Simulation summary

[scalar-relativistic r²SCAN] isolated C⁰–Ni⁰ atom pair, lowest electronic state found, spin-unrestricted: net number of unpaired electrons at 0.1 Å = 2, net number of unpaired electrons at 0.125 Å = 2, net number of unpaired electrons at 0.15 Å = 2, net number of unpaired electrons at 0.2 Å = 2, net number of unpaired electrons at 0.25 Å = 2, net number of unpaired electrons at 0.3 Å = 2
[r²SCAN+rVV10] a-SiCN:H with 21 at.% H (modeled as Si46N32C26H28), reaction Si-N + H2O → Si-OH + H-N of one molecule with one Si-N bond, at one 1.79 Å bond picked as typical, with the attacked Si bonded to 4 N, and the leaving N to 3 Si at angles of 115° and 124° to the bond, at the transition state (remark: the glass is a bond-switching model): partial-Hessian imaginary frequency (remaining host atoms fixed) = 390 cm⁻¹, d(Si–N) between the attacked and leaving atoms = 2.08 Å, distance from the molecule-derived O to the attacked Si site = 1.90 Å, separation of the migrating hydrogen from the molecule-derived oxygen = 1.21 Å, leaving N–transferred H separation = 1.22 Å
[LAK + Boltzmann transport] CsCl-type NiAl(110) roughened by a half-monolayer strip of its own atoms between two straight steps, steps about 12.1 Å apart, 70 Å² surface cell (remark: the same calculation in r2SCAN missed its lab check on pure metals): complement of the specularity parameter, 1 - p (0 for specular scattering) = 0.599, thickness-normalized surface resistivity contribution, Δρ·t per surface, thick film, current-direction average = 8.33 μΩ cm nm, single-surface contribution to Δρ·d in a thick film with [001] current parallel to the steps = 5.96 μΩ cm nm, Δρ·d per surface (thick-film limit, current along [1-10], across the steps) = 10.69 μΩ cm nm
[r²SCAN+rVV10//rev-vdW-DF2] the reaction WOBr4* → WBr4* + O* on W(110) (remark: the same calculation in rev-vdW-DF2 missed its lab check; only an estimate, as no saddle converged; a reactant or product has no intact minimum): energy of the activated complex relative to the reactant in the gas phase = -5.78 eV
[ωB97X-D3(BJ)] gaseous RuS2⁻, quartet, anion of: ruthenium disulfide (remark: a ground state's spin is unsure): distance from the ruthenium centre to a ligand sulfur atom = 2.099 Å, S–Ru–S interatomic angle = 122 deg
[rev-vdW-DF2//r²SCAN+rVV10] Si(100)-(2×1) slab fully Cl-capped at the dimers, one Cl per dimer atom, etch step (*Si)2(*SiCl)Si• + BCl3(g) → (*Si)2(*SiCl)SiCl + BCl2(g) (the dangling bond taking Cl from BCl3), 1.18 nm² cell (remark: not checked against measurements): adsorption energy E_ads prior to reaction, with negative values for exothermic adsorption = -0.31 eV, E_rxn, isolated reactants to isolated products = 0.92 eV, energy of the adsorbed product state with respect to the separated reactants = 0.70 eV, E_des of the gaseous product = 0.22 eV
[CCSD(T)//ωB97X-D3(BJ)] gaseous C2F5, name: pentafluoroethyl radical (remark: not checked against measurements): vertical ionization potential = 10.67 eV, EA (vertical) = 0.75 eV, vertical photodetachment energy of the anion = 2.94 eV
[PBEsol + Landauer transport] hcp Ru(0001) / Rh2Si-terminated MnP-type RhSi(101) junction, listed from the bottom up, matched at 12:3 surface cells, strained by up to 2.1%, close-packed rows parallel (remark: the same calculation in r2SCAN missed its lab check on sharp joins of pure metals; an idealized interface; sensitive to the cell, as the crystal has few channels): specific resistance (resistance × area) = 5.43 fΩ m², average reflection probability R for electrons incident from the lower Ru side = 92.7 %, average reflection probability of electrons arriving from the overlying RhSi = 38.6 %, area-normalized Landauer conductance = 0.1209 ×10¹⁵ S/m²
[PBE0-D3(BJ)//ωB97X-D3(BJ)] electron-induced loss of a singly charged bromine cation from gas-phase SeO2Br leaving neutral SeO2 and 2 free electrons (remark: not checked against measurements): thermochemical threshold at 0 K = 12.20 eV
[r2SCAN meta-GGA] substitutional Al on the Ni site in amorphous Ni55W45, mean over sites (remark: not checked against measurements; a learned potential made the glass; only 2 sites gave a value; sites were chosen for an easy hop of the host's atom): dopant–vacancy pair binding energy, adjacent Ni vacancy, positive if attractive = -0.11 eV
[r²SCAN+rVV10] amorphous SiO2 with 4.1 Si-CH3 per nm², etch step (*O)3Si(CH3) + HF(g) → (*O)3SiF + CH4(g) (HF replacing CH3), at a site where one Si atom starts bonded to O at 1.62, O at 1.64, O at 1.67, C at 1.85 Å, 1.45 nm² cell (remark: not checked against measurements; may include the release of crowding strain; one patch of a glass that a learned potential made; one site of one small amorphous model): E_rxn, isolated reactants to isolated products = -1.73 eV, energy of the adsorbed product state with respect to the separated reactants = -1.92 eV, E_des of the gaseous product = 0.19 eV
[rev-vdW-DF2] MoOCl4 adsorbed on (112)-oriented, Si-terminated tetragonal MoSi2 after predeposition of 16.9 Si atoms per nm², 1.24 nm² cell (remark: the surface itself rearranges; the layer rearranges into a lower form than its reference; the layer has a lower arrangement that the search missed): shortest adsorbate-to-substrate Mo–Si bond distance = 2.55 Å, shortest adsorbate-to-substrate Cl–Si bond distance = 2.54 Å, shortest adsorbate-to-substrate O–Si bond distance = 1.69 Å, longest molybdenum-chlorine bond length in the adsorbate = 2.49 Å, d_Mo–O of the adsorbed species = 1.86 Å
[harmonic transition-state theory on optB88-vdW//rev-vdW-DF2] reaction MoO(PhMe)* → Mo(PhMe)* + O* on Mo(110) (remark: the same calculation in rev-vdW-DF2 missed its lab check on barriers; the saddle has no imaginary mode on a rigid slab): log10 kf(200 °C) in s⁻¹ = 5.0, log10 kf(300 °C) in s⁻¹ = 6.4, log10 kf(400 °C) in s⁻¹ = 7.4, 300 °C reverse rate constant per site at unit coverages, log10(k/s⁻¹) = 4.9
[r²SCAN+rVV10//rev-vdW-DF2] decomposition of surface-bound Rh(cyclo-C(CHCH3)CHCHCHCH) to adsorbed Rh and adsorbed cyclo-C(CHCH3)CHCHCHCH on rhodium (111) (remark: this method puts whole depositions too far uphill; the slab's lower magnetic state isn't used): ΔE of reaction with adsorbates at infinite separation = 0.01 eV
[RPBE ΔSCF on r²SCAN+rVV10 geometries] uncovered (111) face of aluminum, C atom (bonded to H and 2 C) of intact adsorbed acetylacetone (enol), coverage 0.91 per nm² (remark: its lab check passed, but had no case like this): C 1s binding energy (referenced to the Fermi level, calibrated to one measured line) = 284.08 eV
[rev-vdW-DF2] adsorbed Zn(C2H5)2 on Ir(111) (remark: some starts fell apart, so it may be short-lived): shortest adsorbate-to-substrate Zn–Ir bond distance = 2.39 Å, shortest adsorbate-to-substrate C–Ir bond distance = 2.20 Å, longest zinc-carbon bond length in the adsorbate = 2.36 Å, d_Zn–H of the adsorbed species = 1.91 Å, d_C–H of the adsorbed species = 1.14 Å, C–C bond length in the adsorbate = 1.52 Å
[DFT (PBEsol)] polar Pca2₁ Hf0.5Zr0.5O2 with cation-site fractions of 12.5% Ga and 12.5% Nb, stress-free, one quasi-random Hf12Zr12Ga4Nb4O64 cell, single domain, axis 1 the long one and 3 along the polarization as counted from fluorite (remark: not checked against measurements): stiffness coefficient C44 = 69 GPa, stiffness coefficient C55 = 59 GPa, stiffness coefficient C66 = 95 GPa
[rev-vdW-DF2] *CCN → *C2 + *N on NiSi2(111) (Si-terminated) (remark: this method missed its lab check; the surface itself rearranges; a much lower path may exist): barrier height from the adsorbed reactant to the transition state = 2.09 eV
[r²SCAN+SOC] Ni2TaGa in Fm-3m, r2SCAN structure (remark: the lattice has imaginary phonons at 295 K in one or more functionals): product of bulk resistivity and electron mean free path, ρ₀λ, for constant mean free path = 12.2 ×10⁻¹⁶ Ω m²
[one-shot HSE06 on r²SCAN+rVV10 orbitals and geometries] freestanding (111)-oriented Hf0.5Zr0.5O2 thin film 2 cation layers thick, cut from the ferroelectric orthorhombic Pca2_1 phase, polar axis c, Hf and Zr in alternate planes, with 4 H2O taken up on each face per 45 Å² cell (remark: this method missed its lab check; some molecules are loosely bound and turn easily; sensitive to the arrangement of H; the k-mesh can miss a band edge): ionization energy (IE) from the bulk VBM at the face with positive polarization charge = 6.47 eV, ionisation energy I from bulk Ev at the surface with negative bound charge = 6.78 eV
[r²SCAN+rVV10] fluorinated m-HfO2(-111) with 18.3 F/nm², ligand transfer F* + BCl3 → Cl* + BFCl2, which hands Cl to a top Hf atom (originally bonded to 5 F and 3 O; already with 2 Cl in place of as many F; already 2.8 Å from its original site), 1.31 nm² cell (remark: other bonds change too; the saddle covers only a later part of the step; the starting surface has a lower form; the surface is metastable, as it has a lower form): ZPE(TS) − ZPE(separated reactants) = 0.01 eV
[HSE06 on r²SCAN geometries] amorphous In-Ga-Zn oxide (In:Ga:Zn = 1:4:1), O atom (bonded to 2 Ga and 1 Zn; 2.79 Å from the defect) at interstitial H (charge -1; as H on metal; nearest metals Ga at 1.6 Å, Ga at 2.2 Å, Ga at 3.2 Å, Ga at 3.3 Å and In at 3.4 Å) (remark: such values missed their lab check; a learned potential made the glass; usually not the lowest form at this charge; includes a lasting rearrangement of the glass): ¹⁷O quadrupolar coupling constant C_Q = 5.83 MHz
[TASK on r²SCAN+rVV10 geometries] a shorted capacitor of wurtzite Al0.67Sc0.33N (0001) between Mo(110) electrodes, 8 cation planes thick, ordered alloy with zigzag chains of the rarer cation, bcc Mo strained to fit the film, abrupt single-domain model (remark: the same calculation in r2SCAN+rVV10 missed its lab check; includes any change in the interface's bonding): change in the interfacial barrier EC − EF on ferroelectric switching (P away from minus toward the electrode) = -0.40 eV
[HSE06 (partly with r²SCAN force constants) + T-matrix and Boltzmann transport] AlSb (aluminium antimonide), O atom occupying a Sb lattice site, charge -1, O relaxed off the site, no free-carrier scattering, 1e20 defects/cm³ (remark: the same calculation in r2SCAN missed its lab check on dopants that give free carriers; the defect's scattering is probably a little low): lattice thermal conductivity reduction at room temperature = 82 %, increase in thermal resistivity at room temperature = 68 m K/kW